Calculations on P4/mbm RbAlF4(001) on P-1 HfZrO4(001) [baddeleyite (001)] with r2SCAN+rVV10 yield a work of separation of 0.23 J/m², a shortest distance across of 2.97 Å and an interface dipole of -0.65 eV.
Calculations on VSi2 deposited on BP(001) with r2SCAN with HSE06 band edges (remark: this method failed a lab check: a barrier's change between two contacts on one III–V crystal; this method failed a lab check: a barrier's change between two nitrides or other such compounds on Si or Ge) yield an electron barrier of 1.10 eV and a hole barrier of 0.84 eV.
With r2SCAN+rVV10 with HSE06 band edges, we obtain for hexagonal CuS(0001)/orthorhombic Ta3N5(001) (remark: this method failed a lab check: a barrier's change between two metals on one substrate) an electron barrier of 0.84 eV and a hole barrier of 1.39 eV.
Calculations on amorphous Hf0.8Nb0.2O2.1 on 4H-SiC with r2SCAN with hybrid band edges (remark: a learned potential made the glass; this method failed a lab check: barrier for electrons) yield an electron barrier of 0.142 eV.
With r2SCAN+rVV10 with HSE06 band edges, we obtain for hexagonal ZrNi3(10-10)/monoclinic MgMoO4(110) (remark: this method failed a lab check: a barrier's change between two metals on one substrate) an electron barrier of 1.02 eV and a hole barrier of 4.09 eV.
With HSE06+SOC, we obtain for Ge/In0.25Al0.75As0.375P0.625 on Ge(110) a hole barrier from the first layer into the second of 1.283 eV, a theoretical first layer's gap of 0.716 eV and a theoretical second layer's gap of 2.006 eV.
Calculations on TaSi2 deposited on AlGaN2(000-1) with r2SCAN with HSE06 band edges (remark: this method failed its lab check) yield an electron barrier of 0.89 eV and a hole barrier of 3.30 eV.
With r2SCAN+rVV10, we obtain for the hexagonal Co(10-11)/tetragonal AgInSe2(110) interface a shortest distance across of 2.38 Å and an interface dipole of 0.08 eV.
Calculations on Pd(001) deposited on HfGeO4(001) (scheelite type) with r2SCAN+rVV10 yield a spacing of 2.02 Å.
With r2SCAN+rVV10, we obtain for the cubic Ca(111)/hexagonal Cr2AlC(0001) interface a work of separation of 2.37 J/m², a shortest distance across of 2.83 Å and a contact potential of -1.52 eV.
Calculations on a tetragonal BaSe3(101)/InSe(0001) (P6_3/mmc) heterostructure with r2SCAN+rVV10 with HSE06 band edges yield a valence offset (film less substrate) of 0.51 eV and a conduction offset (film less substrate) of 1.24 eV.
Calculations on the 2D heterostructure WTe2/PtSeTe with r2SCAN+rVV10 yield a binding energy of 15.73 meV/Å², a spacing of 3.869 Å and an interface dipole of -0.09 eV.
Calculations on the GaN–a-Lu0.9Hf0.1O1.55 interface with r2SCAN with hybrid band edges (remark: a learned potential made the glass) yield a hole barrier of 1.134 eV.
Calculations on Co(0001) on ZnGa2O4(001) (spinel structure) with r2SCAN+rVV10 yield a spacing of 1.74 Å.
With r2SCAN+rVV10, we obtain for the cubic Cu(111)/hexagonal BN(0001) interface (remark: this method failed a lab check: work of separation) a work of separation of 0.51 J/m².
With r2SCAN+rVV10 with HSE06 band edges, we obtain for I4/mcm Ta2Ni(110) on R3m MoS2(0001) (remark: this method failed a lab check: a barrier's change between two metals on one substrate) an electron barrier of 0.58 eV and a hole barrier of 0.83 eV.
Calculations on amorphous SiO2/largely crystalline HfO2 with an oxide layer of 75% Ti and 25% Sr with r2SCAN with HSE06's opening (remark: a learned potential made the glass) yield a theoretical slab gap of 4.194 eV.
With r2SCAN with HSE06 band edges, we obtain for ScSi deposited on α-Ga2O3(11-20) (remark: this method failed its lab check) an electron barrier of 0.17 eV and a hole barrier of 4.46 eV.
With r2SCAN+rVV10 with HSE06 band edges, we obtain for a cubic ZnTe(100)/tetragonal NaMgAs(001) heterostructure a valence offset (film less substrate) of 0.06 eV and a conduction offset (film less substrate) of 0.34 eV.
With r2SCAN+rVV10 with HSE06 band edges, we obtain for cubic Ra(100)/cubic AlAs(110) (remark: this method failed a lab check: a barrier's change between two metals on one substrate) an electron barrier of 0.69 eV and a hole barrier of 1.28 eV.
With r2SCAN+rVV10 with HSE06 band edges, we obtain for the VS2/monolayer SnS2 junction (remark: this method failed a lab check: a barrier's change between two contacts, against spectra) an electron barrier of 0.623 eV and a hole barrier of 1.841 eV.
With HSE06+SOC, we obtain for the InxGa1−xP (x = 0.8125)–InxGa1−xAs (x = 0.3125) heterointerface on a (001) InP substrate an electron barrier from the first layer into the second of -0.337 eV, a hole barrier from the first layer into the second of -0.442 eV, a theoretical first layer's gap of 1.368 eV and a theoretical second layer's gap of 0.589 eV.
Calculations on the cubic Pd(111)/rhombohedral InF3(0001) interface with r2SCAN+rVV10 yield a shortest distance across of 2.16 Å and an interface dipole of -1.20 eV.
Calculations on the AlxGa1−xP (x = 0.125)–Al0.75Ga0.25P0.6875Sb0.3125 heterointerface on a (001) AlAs0.25P0.75 substrate with HSE06+SOC yield an electron barrier from the first layer into the second of -0.243 eV, a hole barrier from the first layer into the second of -0.654 eV, a theoretical first layer's gap of 2.040 eV and a theoretical second layer's gap of 1.143 eV.
Calculations on amorphous Si0.9La0.1O1.67N0.19 on GaN with dielectric-dependent PBE0 (remark: a learned potential made the glass) yield a theoretical insulator gap of 7.505 eV.
With r2SCAN with HSE06 band edges, we obtain for Pd3Hf on amorphous Al2O3 (remark: a learned potential made the glass; doubtful) a hole barrier of 3.979 eV.
Calculations on a SiO2(100) (P4_12_12)/tetragonal AgLaOS(102) heterostructure with r2SCAN+rVV10 with HSE06 band edges yield a valence offset (film less substrate) of -2.89 eV and a conduction offset (film less substrate) of 2.27 eV.
With r2SCAN+rVV10 with HSE06 band edges, we obtain for cubic Co2FeAl(111)/trigonal La2O3(0001) (remark: this method failed a lab check: a barrier's change between two metals on one substrate) an electron barrier of 1.34 eV and a hole barrier of 3.94 eV.
Calculations on the hexagonal TaSi2(0001)/trigonal HfS2(0001) interface with r2SCAN+rVV10 yield a shortest distance across of 2.58 Å and an interface dipole of -0.87 eV.
Calculations on a trigonal CaO2H2(0001)/rhombohedral BaNiF6(11-20) heterostructure with r2SCAN+rVV10 with HSE06 band edges yield a valence offset (film less substrate) of 2.65 eV and a conduction offset (film less substrate) of 4.81 eV.
With r2SCAN+rVV10, we obtain for double-layer Hf2PTe2 a normal stiffness of 49.9 GPa/nm, a shear stiffness of 17.3 GPa/nm and a gap between the layers' outermost nuclei of 3.353 Å.
Calculations on crystalline V3TaC4/a-HfO2, with 2 O/nm² at the interface with r2SCAN with HSE06 band edges (remark: a learned potential made the glass; doubtful) yield a hole barrier of 3.106 eV.